First-principles data

At the DFT-PBEsol level, cubic Ca3 O6 Rh1 (Fm-3m) (remark: doubtful: two programs disagree under PBEsol) shows a near-Fermi-level density of states (DOS, window half-width ≈ 0.2 eV) of 0.704 states/eV per atom.
At the PBEsol+SOC level, tetragonal Co1 In1 Re1 (I4mm) (fixed MnCoIn cell) shows a near-Fermi-level density of states (DOS, window half-width ≈ 0.2 eV) of 1.159 states/eV per atom.
At the DFT-PBEsol level, BaSr2Ag3O6 (C2/m) shows a ΔEf of -1.53 eV atom⁻¹.
According to PET-OMat-S (machine-learned potential), tetragonal Ge1 Hf2 Si2 (P4/mbm) has a ΔEf of -0.36 eV atom⁻¹.
According to DFT-PBEsol, Ag7Ni (C2/m) has a compression modulus of 128 GPa.
According to DFT (r2SCAN), monoclinic As2 Nb3 P2 Ta1 (C2) (+4.5% biaxial strain in (001), no Poisson relaxation) has an avg. NN distance rNN of 2.599 Å, a minimum distance from P to its nearest neighbors of 2.583 Å and a longest P–neighbour distance in the first coordination sphere of 2.692 Å.
According to hybrid DFT (HSE06), a sheet of Nb2S2SeTe has a calculated energy gap of 0.00 eV.
According to PBEsol+DMFT, Fe2Pt3Co7 (C2/m) has a largest local d moment surviving at long times in the paramagnet of 2.536 μB and a max. instantaneous d moment of 2.789 μB.
At the r2SCAN+D3(BJ) level, orthorhombic C1 Se1 (Pnma) (pressure: 0.5 GPa) shows a photon energy at which the absorption coefficient reaches 10 μm⁻¹ of 2.687 eV, a 589 nm reflectivity of 20.04 %, a n(589 nm) of 2.621, an absorption index k at 589 nm of 0.000, a n(193 nm) of 0.862 and an absorption index k at 193 nm of 0.575.
According to DFT-PBEsol, HfWTi3C5 (R3m) (at 2 GPa) has a near-Fermi-level density of states (DOS, window half-width ≈ 0.2 eV) of 0.254 states/eV per atom.
At the HISS level, cubic Cd1 Pd7 (Fm-3m) (+1.2% biaxial strain parallel to (110)) shows a near-Fermi-level density of states (DOS, window half-width ≈ 0.2 eV) of 0.953 states/eV per atom, an elastic strain energy of 2.174 meV per atom and a mean in-plane normal stress in the tension-positive convention of 1.696 GPa.
According to r2SCAN+D3(BJ), Ca2Al2Te5 (P-3m1) has an electron effective mass m* of 0.18 m_e.
At the hybrid DFT (HSE06) level, orthorhombic Ag6 Cu1 Ni3 Ru6 (Fmm2) ([001]–[100] shear strain: +4.5%) shows a calculated energy gap of 0.00 eV.
At the DFT (LDA) level, monoclinic Ge5 Se7 (C2/m) (+3% uniaxial strain parallel to [100]) shows a near-Fermi-level density of states (DOS, window half-width ≈ 0.4 eV) of 0.330 states/eV per atom.
According to DFT (r2SCAN), Cd2WVN4 (P-6m2) (on the lattice of Cd2WMoN4) has an avg. NN distance rNN of 2.186 Å and an average V-site bond length (6 nearest neighbors) of 2.074 Å.
According to DD-r2SCANH, tetragonal O8 Pb5 Sn3 (I4mm) has a calculated energy gap of 1.83 eV.